RPBE on rescaled r2SCAN geometries predicts that O bound to the W vacancy in WN (space group Pm$\bar{3}$m) (O next to 3 W, host N displaced off the lattice sites, including the vacancy's formation, O taken from H2O with release of H2, removed W referred to the pure element) (remark: not checked against measurements) has a solution energy (without zero-point energy) of 2.35 eV and a solution energy (with zero-point energy from r2SCAN) of 2.14 eV. r2SCAN+rVV10 predicts that MeOH adsorbed on Si(111), with one F on each top Si atom (coverage 0.87 per nm², intact) (remark: an idealized termination) has a shortest hydrogen bond (O-H···F, from the adsorbate's H to the acceptor) of 1.89 Å, a largest change in C-O bond length on adsorption of 0.015 Å, a largest change in C-H bond length on adsorption of -0.006 Å and a largest change in O-H bond length on adsorption of 0.003 Å. HSE06 ΔSCF on r2SCAN geometries gives the Sc$_\text{Ga}$–Sn$_\text{Ga}$ center in wurtzite GaN (charge +1, atom: Sn with 4 N at 2.03 to 2.05 Å, part of the defect) (remark: such values missed their lab check, which had only other elements) a core-level Sn 3d binding-energy shift (relative to Sn on Ga's site at charge +1) of -0.03 eV. r2SCAN predicts that Al,Ta co-doped antipolar orthorhombic Pbca HfO$_2$ with 6.25% Al and 6.25% Ta on the cation sites (clamped to the polar phase's (001) plane at -2% biaxial strain, in its own lowest orientation, one quasi-random Hf28Al2Ta2O64 cell) (remark: not checked against measurements) has an energy relative to the polar Pca21 film of -7.4 meV per formula unit. HSE06 predicts that a Cu$_\text{i}$ center in alpha-Al$_2$O$_3$ (space group R$\bar{3}$c) (net spin 0 μB at charge +1 and 1 μB at charge 0) (remark: one charge is never the lowest (negative U); such values missed their lab check) has a relaxation energy (charge +1, from the geometry of charge 0) of 1.98 eV, a Huang Rhys factor (charge +1, from the geometry of charge 0) of 45, an effective phonon energy (charge +1, along the +1/0 configuration coordinate) of 38 meV, an effective phonon energy (charge 0, along the +1/0 configuration coordinate) of 35 meV and an emission width at 0 K (hole capture at charge 0) of 0.72 eV. r2SCAN+rVV10 with HSE06 band edges predicts that interstitial Pt in ZnTe (space group F-43m) (in the growth that favours it most, with chemical potentials relative to the elements of -0.55 eV for Pt) (remark: a lower state may be missing; not checked against measurements) has a formation energy with Fermi level at valence band top (charge +1) of 1.72 eV, a formation energy with Fermi level at valence band top (charge 0) of 2.04 eV, a formation energy with Fermi level at valence band top (charge -1) of 4.27 eV, a formation energy with Fermi level at valence band top (charge -2) of 6.57 eV and a formation energy with Fermi level in mid gap of 2.04 eV. RPBE on rescaled r2SCAN geometries gives Br at a vacancy trap site in Pt (space group Fm$\bar{3}$m) (Br next to 12 Pt) (remark: not checked against measurements; run without spin, though r2SCAN would give the crystal moments; the small cell strains the interstitial, raising its energy) a binding energy of interstitial Br to the vacancy (positive if they attract, without zero-point energy) of 4.16 eV and a binding energy of interstitial Br to the vacancy (positive if they attract, with zero-point energy from r2SCAN) of 4.20 eV. DD-PBE0 on HSE06 geometries predicts that the In$_\text{Hf}$–Sn$_\text{Hf}$ center in monoclinic HfO$_2$ (charge 0, spin 1/2, about C1 symmetry) (remark: a lower, rearranged state exists) has a net spin on all the Hf atoms of -0.03 electrons, a net spin on all the In atoms of 0.00 electrons, a net spin on all the O atoms of 1.03 electrons and a net spin on all the Sn atoms of 0.00 electrons. harmonic transition-state theory on r2SCAN+rVV10//rev-vdW-DF2 predicts that the elementary step HF(ads) + O(ads) → OH(ads) + F(ads) on Rh(100) (remark: the same calculation in rev-vdW-DF2 missed its lab check on barriers; a lower minimum lies just before the saddle; the saddle is mainly another motion than the bond's breaking) has a log10 of the forward rate constant in s⁻¹ (200 °C, per site at unit coverages) of 11.2, a log10 of the forward rate constant in s⁻¹ (300 °C, per site at unit coverages) of 11.1 and a log10 of the forward rate constant in s⁻¹ (400 °C, per site at unit coverages) of 11.1. RPBE ΔSCF on r2SCAN+rVV10 geometries gives a Cl atom (bonded to W, and to Al of the surface; Cl-W 2.43 Å, Cl-surface Al 2.34 Å; one of 2 alike) of intact adsorbed WOCl4 on NiAl(110) (clean surface) (coverage 1.08 per nm²) (remark: not checked against measurements; partly dissociated, with a bond stretched by over 18%) a core-level Cl 2p3/2 binding-energy shift (relative to Cl bonded to W in gaseous WOCl4, after adding the adsorbate-free surface's work function) of -2.31 eV. G0W0@ωB97X-D3(BJ)//ωB97X-D3(BJ) gives gaseous InMe(NMe2) (name: (dimethylamido)(methyl)indium) (remark: not checked against measurements) a binding energy of occupied level 13 (counted from the highest, with levels of like energy grouped) of 19.4 eV, a binding energy of occupied level 14 (counted from the highest, with levels of like energy grouped) of 21.6 eV, a binding energy of occupied level 15 (counted from the highest, with levels of like energy grouped) of 22.4 eV, a binding energy of occupied level 16 (counted from the highest, with levels of like energy grouped) of 23.9 eV and a binding energy of occupied level 17 (counted from the highest, with levels of like energy grouped) of 26.9 eV. transition-state theory with Eckart tunneling on PW6B95-D3(BJ)//ωB97X-D3(BJ) predicts that the formation of PtH(SH)Cl2(CO) from PtCl2(CO) and H2S by gas-phase oxidative addition (remark: the same calculation in ωB97M-V missed its lab check on rates; overstated, as the saddle lies below the reactants; may be far slower at low pressure; the pair may be trapped as a complex) has a log10 of the rate constant in cm³ molecule⁻¹ s⁻¹ (100 °C, high-pressure limit) of -11.7, a log10 of the rate constant in cm³ molecule⁻¹ s⁻¹ (200 °C, high-pressure limit) of -12.1, a log10 of the rate constant in cm³ molecule⁻¹ s⁻¹ (300 °C, high-pressure limit) of -12.3 and a log10 of the rate constant in cm³ molecule⁻¹ s⁻¹ (400 °C, high-pressure limit) of -12.4.